{"compound": "w-AlN", "system": "defect pair of a Mg-for-Al substitution and an Al-site vacancy, charge 0, spin 1, about Cs symmetry, nucleus: Al with 4 N at 1.85 to 1.90 Å, 4.65 Å from the atom with the most spin, mean of 2 alike", "method": "PBEsol on HSE06 geometries", "remark": "the ground state is unsure; may be spin-contaminated", "quadrupole coupling constant CQ(²⁷Al) [MHz]": 3.63, "site spin magnetisation (Voronoi-cell integration) [electrons]": -0.003}